Computed values

splitting of chemisorbed SiBrCl₃ into adsorbed SiCl₃ and a bromine adatom on Si-terminated NbSi₂(101̄2) was studied in rev-vdW-DF2 (remark: not checked against measurements), where its reaction energy (each species adsorbed separately) equals -1.33 eV. the loss of one H atom from adsorbed SiH₄ to the W(110) surface, leaving SiH₃* and H* was studied in optB88-vdW//rev-vdW-DF2 (remark: not checked against measurements), where its reaction energy (each species adsorbed separately) equals -0.35 eV. Within r²SCAN+rVV10//rev-vdW-DF2, the reaction CHC* + O* → C2* + OH* on Mo(110) (remark: not checked against measurements) is found to have a reaction energy (each species adsorbed separately) of 0.95 eV. Within RPBE//r²SCAN+rVV10, the reaction Br* + H* → HBr(g) (recombinative desorption) at two neighbouring rebonded atoms at a step's foot (Si-Br and Ge-H) on 2×1-reconstructed Si(001) with rebonded SB steps and no spectator adsorbates (periodic surface cell, 4.73 nm²) (remark: not checked against measurements; a structure isn't fully relaxed; the steps were kept buckled, though a level form with spins is lower in some methods) is found to have a reaction energy (to the separated products) of 1.98 eV. Within RPBE//r²SCAN+rVV10, the etch step HBr(g) → Br (on 1 Zr) + H (on 1 O) (HBr splitting its H-Br bond, starting over Zr and O) on hydroxylated monoclinic ZrO2(-111), with 4.5 bridging OH per nm² (supercell cross-section 1.33 nm²) (remark: not checked against measurements) is found to have a reaction energy (from the separated reactants to the product) of -0.84 eV. Within rev-vdW-DF2, the reaction Ta(NH3)Cl* → Ta(HCl)(NH2)* on N-terminated ε-TaN(10-11) (remark: this method puts whole depositions too far uphill) is found to have a reaction energy (each species adsorbed separately) of 1.54 eV. Within optB88-vdW//rev-vdW-DF2, the reaction cyclo[C(C(CH2)(CH3))CHCHC(CH3)CHCH]* → cyclo[C(C(CH2)2)CHCHC(CH3)CHCH]* + H* on Ru(10-15) (remark: not checked against measurements) is found to have a reaction energy (each species adsorbed separately) of -0.20 eV. F loss from SiF₄* to form SiF₃* and F* on the Si-terminated (112) facet of tetragonal-phase MoSi₂ already carrying 7.3 Si adatoms per nm² (cell cross-section 1.24 nm^2) was studied in RPBE//rev-vdW-DF2 (remark: not checked against measurements; the surface itself rearranges; the layer rearranges into a lower form than its reference; the search may have missed a lower arrangement of the layer), where its reaction energy (each species adsorbed separately) equals -0.50 eV. Within optB88-vdW//rev-vdW-DF2, the reaction TiCpCl3* → Ti(cyclo[CCHCHCHCH])Cl3* + H* on Si-terminated TiSi(210) (axes b < c < a) (remark: this method puts whole depositions too far uphill; a bond is so stretched that an adsorbate may be little more than its pieces) is found to have a reaction energy (each species adsorbed separately) of -0.17 eV. Within optB88-vdW//r²SCAN+rVV10, the reaction [C4H10N]* + Ru(EtCp)2 → EtCp* + [C4H10N]Ru(EtCp) (Ru(EtCp)2 = bis(ethylcyclopentadienyl)ruthenium) at a full inhibitor layer of butylamine (bound by BuNH2 → C4H10N* + ½ H2; 6.1 per nm²), less one molecule per cell, on bare Cu(111) surface (simulation cell cross-section 1.48 nm²) (remark: not checked against measurements; the reference layer relaxed to a lower form) is found to have a reaction energy (from the separated reactants to the separated products) of 2.73 eV. the reaction SiHCl2* → SiHCl* + Cl* on Ni(111) was studied in rev-vdW-DF2 (remark: not checked against measurements), where its reaction energy (each species adsorbed separately) equals -0.54 eV. SiI₃N(C(CH₃)(NCH(CH₃)₂))(CH(CH₃)₂)* → SiI₂N(C(CH₃)(NCH(CH₃)₂))(CH(CH₃)₂)* + I* on Si-terminated NiSi₂(111) was studied in optB88-vdW//rev-vdW-DF2 (remark: not checked against measurements; a lower, chelated state may have been missed), where its reaction energy (each species adsorbed separately) equals -1.55 eV. the reaction AlFI2* → AlI2* + F* on Al-terminated γ-TiAl(110) was studied in r²SCAN+rVV10//rev-vdW-DF2 (remark: this method puts whole depositions too far uphill; the slab's lower magnetic state isn't used), where its reaction energy (each species adsorbed separately) equals 0.40 eV. The reaction OH* + CF3C2H4SH → C3H4F3S* + H2O on methylated amorphous SiO₂ as a model for SiOCH, with 2.8 Si–CH₃ nm⁻² and 1.4 OH nm⁻² (simulation cell cross-section 1.45 nm²) was studied in HSE06-D3(BJ)//r²SCAN+rVV10 (remark: not checked against measurements; one patch of a glass that a learned potential made; the slab may have a lower form), where its reaction energy (from the separated reactants to the adsorbed products) equals -0.01 eV, its reaction energy (from the separated reactants to the separated products) equals 0.32 eV, its reaction energy (from the separated reactants to the separated products, with the surface annealed) equals 0.18 eV and its desorption energy of the gaseous product equals 0.33 eV. SiCl₃OCH₃* → CH₃O* + SiCl₃* on Si-terminated TaSi₂(101̄2) was studied in r²SCAN+rVV10//rev-vdW-DF2 (remark: not checked against measurements), where its reaction energy (each species adsorbed separately) equals -0.78 eV. Within r²SCAN+rVV10//rev-vdW-DF2, cyclo[C(C)CHCHCHCH]* + * → cyclo[C(C)CCHCHCH]* + H* over Ir(111) (remark: not checked against measurements) is found to have a reaction energy (each species adsorbed separately) of 0.34 eV.